a-InGaZnO4, reaction In-O + H2S → In-SH + H-O of one molecule with one In-O bond, at one 2.09 Å bond picked for a low transition state, with the attacked In bonded to 5 O, and the leaving O to 1 Zn and 2 In at angles of 93° and 132° to the bond, before the molecule comes
functional: r2SCAN+rVV10
remark: a learned potential made the glass
net Bader charge of the indium atom under attack: 1.92 e
Bader effective charge of the departing O atom: -1.24 e

a-In2O3, reaction In-O + H2S → In-SH + H-O of one molecule with one In-O bond, at one 2.32 Å bond picked for a low product, with the attacked In bonded to 5 O, and the leaving O to 4 In at angles of 90°, 105° and 135° to the bond, before the molecule comes
functional: r2SCAN+rVV10
remark: a learned potential made the glass
net Bader charge of the indium atom under attack: 1.90 e
Bader effective charge of the departing O atom: -1.28 e